First-principles data

1. Ca₂CuO₈P₂ (space group C2/m): HSE06 largest absolute integrated magnetization in any Cu atomic sphere 0.76 μ_B
2. CrBr₂·2H₂O (space group C2/m): HSE06 largest absolute integrated magnetization in any Cr atomic sphere 3.13 μ_B